With LDA, we obtain for a neutral W vacancy in TaWSSe3 in P3m1 (24-atom cell, from the pure elements) (remark: doubtful: it includes the strain energy of another functional's geometry) a formation energy of 5.1 eV.
Calculations on the (11-20) facet of ordered Si0.5Ge0.25Sn0.25 in No. 160 (6.1 Å layer with hydrogen surface passivation) with revPBE (remark: doubtful: it includes the strain energy of another functional's geometry) yield a surface energy relative to the bulk and H2 molecules of 0.213 J/m².